First-principles data

crystal & symmetry & system & functional & remark & ΔE$_{sub}$ [eV] \\
\hline
Y$_2$CuTe & P2$_1$/m & $\mathrm{Cd_{Cu}}$ center, 1 of 8 replaced & BLYP & doubtful: it includes the strain energy of another functional's geometry & -0.1 \\
rhombohedral LaAlO3 & R-3c & Ta substituting for La, 1 in 8 & LDA & doubtful: it includes the strain energy of another functional's geometry & 7.7 \\
Ta$_2$Co & I4/mcm & $\mathrm{Sb_{Ta}}$ center, 1 of 16 replaced & OFR2 & doubtful: it includes the strain energy of another functional's geometry & 0.6 \\
Zr$_2$NiGe$_2$ & C2/m & $\mathrm{Co_{Ni}}$ center, 1 of 6 replaced & MACE-MPA-0 (machine-learned potential) & - & 0.3 \\
kesterite Cu2ZnSnSe4 & - & Re substituting for Sn, 1 in 5 & SevenNet-0 (machine-learned potential) & - & 1.6 \\
TaFe$_2$Sn & Fm-3m & $\mathrm{Ga_{Sn}}$ center, 1 of 8 replaced & r²SCAN & not the ground state & -0.4 \\
ScAgZn$_2$ & F-43m & $\mathrm{Mg_{Ag}}$ center, 1 of 8 replaced & r²SCAN & - & 0.3 \\
CBTSe & Ama2 & $\mathrm{Ga_{Sn}}$ center, 1 of 4 replaced & r²SCAN & - & -0.4 \\
Au5Ag4 & I4/mmm & Cu substituting for Au (next to 4 Ag and 8 Au), 1 in 15 & HSE06 & doubtful: it includes the strain energy of another functional's geometry & 0.1 \\
Cr$_2$Co & I4/mmm & $\mathrm{Mn_{Co}}$ center, 1 of 9 replaced & LDA & doubtful: it includes the strain energy of another functional's geometry & 0.6 \\
2Ha-tantalum diselenide & - & $\mathrm{Ca_{Ta}}$ center, 1 of 8 replaced & rVV10 & - & 0.3 \\
BeAl$_2$SiN$_4$ & I-42m & $\mathrm{Pb_{Al}}$ center, 1 of 16 replaced & HSE06 & doubtful: it includes the strain energy of another functional's geometry & 8.2 \\
MgAlB$_4$ & P6/mmm & $\mathrm{Ag_{Mg}}$ center, 1 of 4 replaced & r²SCAN+D3(BJ) & doubtful: it includes the strain energy of another functional's geometry & 2.3 \\
HfPd$_5$Al & P4/mmm & $\mathrm{Au_{Pd}}$ center (12-fold site), 1 of 20 replaced & r²SCAN+rVV10 & - & 0.3 \\
B1 tantalum carbide & - & $\mathrm{Al_{Ta}}$ center, 1 of 16 replaced & PET-OMAD-S (machine-learned potential) & - & 1.6 \\
palmierite-type strontium orthovanadate & - & $\mathrm{Ta_{V}}$ center, 1 of 4 replaced & GGA-PBEsol & - & -0.2 \\
ZrCuSn & P-6m2 & $\mathrm{As_{Sn}}$ center, 1 of 12 replaced & r²SCAN & - & -0.5 \\
Nb3Rh & Pm-3n & Co substituting for Rh, 1 in 8 & PET-OMat-S (machine-learned potential) & - & 1.1 \\
Sc$_6$MoAs$_2$ & P-62m & $\mathrm{Lu_{Sc}}$ center (12-fold site), 1 of 18 replaced & r²SCAN & - & 0.4 \\
WCrFeAl & F-43m & Ga substituting for Al, 1 in 8 & r²SCAN & doubtful: the cells may be in different spin or electronic states, so their differences needn't come from the stated change & 0.4 \\
Ge$_3$Te$_4$ & R-3m & $\mathrm{Pb_{Ge}}$ center (site 1 of 2), 1 of 12 replaced & r²SCAN+rVV10+SOC & doubtful: it includes the strain energy of another functional's geometry & -0.1 \\
Mg2TiIr5B2 & P4/mbm & Nb substituting for Ti, 1 in 4 & HSE06 & doubtful & 1.0 \\
cesium silver indium chloride & I4/mmm & $\mathrm{S_{Cl}}$ center, 1 of 18 replaced & r²SCAN & - & 2.9 \\
Ti$_2$Pd$_3$ & C2/m & $\mathrm{Ag_{Ti}}$ center, 1 of 12 replaced & SevenNet-l3i5 (machine-learned potential) & - & 1.1 \\